Simulation summary

- zinc blende aluminum monophosphide, B_i center, charge +1: HSE06 (remark: from a small supercell, whose images affect the defect strongly) nearest-neighbor B–P distance 1.73 Å, k_stretch(B–P) for the nearest P 30.4 eV/Å², nearest-neighbor B–Al distance 2.04 Å, k_stretch(B–Al) for the nearest Al 13.5 eV/Å², d(B–Al) for the 2nd–4th nearest Al atoms 2.93 Å, B–Al stretching force constant for the 2nd to 4th nearest Al atoms 0.5 eV/Å²